formula & space group & method & bulk modulus under hydrostatic pressure [GPa] \\
\hline
hexagonal intermetallic Co₃Ni & P6₃/mmc, hexagonal & r²SCAN, under hydrostatic pressure & 229 \\
β-magnesium molybdate & - & r²SCAN, under hydrostatic pressure & 91.8 \\
LiFeAlH6 & P63 & r²SCAN, under hydrostatic pressure & 40 \\